Rb2KTeH (P4/mmm), +1% [100] uniaxial strain by r²SCAN (remark: without LO-TO splitting) => maximum zone-center phonon frequency (no LO-TO splitting) 704 1/cm
ruthenium boride Ru2B3 (P63/mmc) by PBEsol => intrinsic resistivity at 300 K 5.3 micro-ohm cm
Ga2AlNSb2 (Imm2) by LAK => DOS near EF (about ±0.2 eV) 0.101 states/eV per atom
magnesium cadmium sulfide MgCd5S6 (R3) by HSE06 => computed smallest direct gap 2.540 eV
magnesium zinc cadmium oxide Mg4ZnCdO6 (C2/m) by WC => enthalpy of formation -2.33 eV/atom
AlNi3Pt4 intermetallic (I4/mmm) by PET-OMat-S (machine-learned potential) (remark: doubtful: the cell and its end members may not have kept one structure) => ΔH_mix relative to NiPt (P4/mmm) and AlPt (P4/mmm) -75.96 meV per atom
lithium orthophosphate (Li3PO4) (I-42m) by optB86b-vdW => electron effective mass m* 0.62 mₑ
LaNi2PO (Cmcm) by LDA => DOS near EF (about ±0.2 eV) 0.466 states/eV per atom